{"formula": "rutile SnO2", "sg": "P42/mnm", "case": "vacancy of O, charge +1, spin 1/2, about C2v symmetry, nucleus: Sn with 6 O at 2.05 to 2.09 Å, 3.7 Å from the atom with the most spin, mean of 4 alike", "xc": "r2SCAN on HSE06 geometries", "remark": "the isotropic part lacks core polarization", "a_iso(¹¹⁹Sn) [MHz]": -276, "anisotropic part (A∥ − a)/2 of the ¹¹⁹Sn hyperfine interaction [MHz]": -3.17}